Computed values

According to DFT-PBEsol, the (001) surface of ZrNb (P21/m) (17.0 Å film) has a density of states within about 0.2 eV of the Fermi level of 1.353 states/eV per atom.